Simulation summary

We ran LAK on r2SCAN geometries on a Ga atom (bonded to 5 O at 1.83 to 1.98 Å) in amorphous Ga-Zn oxide (Ga:Zn = 5:1) (defect-free, quenched sample 4) (remark: such values missed their lab check; a learned potential made the glass) and found that its quadrupole coupling C_Q of ⁷¹Ga is -6.7 MHz.